First-principles data

Crystal  Space group  System  Method  Remark  Result
cubic SnAuPd  #216  -  PBEsol  -  extinction coefficient at 589 nm 2.912; extinction coefficient at 193 nm 1.748; lowest optical phonon at the zone centre (negative if imaginary) 112.8 cm⁻¹
tetragonal ordered Cd0.8Zn0.2S  #119  -1.6% biaxial strain in the (001) plane  r²SCAN  doubtful  extinction coefficient at 589 nm 0.240